Computed values

We ran DFT-r2SCAN on CdFe2Tm6 (Immm) and found that its density ρ is 9.39 g/cm3, its energy above the convex hull of competing phases is 29 meV per atom and its density of states at the Fermi level is 0.91 per eV per atom.
When Hf2N3Ti2 (C2/m) is calculated with DFT-r2SCAN, the density ρ is 9.78 g/cm3, the energy above the convex hull of competing phases is 0 meV per atom, the cohesion energy is 6.95 eV per atom and the density of states at the Fermi level is 0.42 per eV per atom.
We ran DFT-r2SCAN on B4Ti3Zn (Pmmm) and found that its density ρ is 5.17 g/cm3, its energy above the convex hull of competing phases is 14 meV per atom, its cohesion energy is 5.93 eV per atom and its density of states at the Fermi level is 0.18 per eV per atom.
We ran DFT-r2SCAN on Mg5Sn2Sr (Immm) and found that its density ρ is 3.51 g/cm3, its energy above the convex hull of competing phases is 46 meV per atom, its cohesion energy is 2.40 eV per atom and its density of states at the Fermi level is 0.28 per eV per atom.
We ran DFT-r2SCAN on Cd4SSeTe2 (I-42m) and found that its density ρ is 5.47 g/cm3, its energy above the convex hull of competing phases is 27 meV per atom and its cohesion energy is 2.44 eV per atom.
When TeZn is calculated with DFT-r2SCAN, the density ρ is 5.61 g/cm3, the energy above the convex hull of competing phases is -402 meV per atom and the cohesion energy is 2.44 eV per atom. When TeZn (F-43m) is measured, the density is 5.639 g/cm³ (zincblende) and the cohesive energy is 109 kcal/mol (ZnS type, atomization enthalpy at 298 K, thermochemical cycle).
When LiS2Sn (R-3m) is calculated with DFT-r2SCAN, the density ρ is 4.05 g/cm3, the energy above the convex hull of competing phases is 97 meV per atom, the cohesion energy is 3.50 eV per atom and the density of states at the Fermi level is 0.35 per eV per atom.
When C2KO6Y (C2/c) is calculated with DFT-r2SCAN, the density ρ is 3.17 g/cm3, the energy above the convex hull of competing phases is -46 meV per atom and the cohesion energy is 6.05 eV per atom.
When CGaNb3 (Cmcm) is calculated with DFT-r2SCAN, the density ρ is 8.05 g/cm3, the energy above the convex hull of competing phases is -26 meV per atom, the cohesion energy is 6.53 eV per atom and the density of states at the Fermi level is 0.46 per eV per atom.
We ran DFT-r2SCAN on B3InO6 (Ibam) and found that its density ρ is 4.37 g/cm3, its energy above the convex hull of competing phases is 91 meV per atom and its cohesion energy is 6.13 eV per atom.
When Ba4Bi2O (I4mm) is calculated with r2SCAN+rVV10, the density ρ is 6.28 g/cm3, the energy above the convex hull of competing phases is -60 meV per atom and the cohesion energy is 4.12 eV per atom.
When In2AlN3 (Cmc21) is calculated with DFT-r2SCAN, the density ρ is 6.08 g/cm3, the energy above the convex hull of competing phases is 12 meV per atom and the cohesion energy is 4.39 eV per atom.
We ran DFT-r2SCAN on monoclinic O3RbTa (C2/m) and found that its density ρ is 6.27 g/cm3, its energy above the convex hull of competing phases is -14 meV per atom and its cohesion energy is 6.30 eV per atom.
When CdCuGaS3 (Cm) is calculated with DFT-r2SCAN, the density ρ is 4.58 g/cm3, the energy above the convex hull of competing phases is 28 meV per atom and the cohesion energy is 3.49 eV per atom.
When Ge2Th3 (P4/mbm) is calculated with DFT-r2SCAN, the density ρ is 10.50 g/cm3, the energy above the convex hull of competing phases is -4 meV per atom, the cohesion energy is 5.87 eV per atom and the density of states at the Fermi level is 0.83 per eV per atom. Measurements on it find a density of 10.54 g/cm³ (Th3Si2 type, X-ray).
We ran DFT-r2SCAN on C3Se2Y6 (C2/m) and found that its density ρ is 5.12 g/cm3, its energy above the convex hull of competing phases is -1 meV per atom, its cohesion energy is 5.92 eV per atom and its density of states at the Fermi level is 0.34 per eV per atom.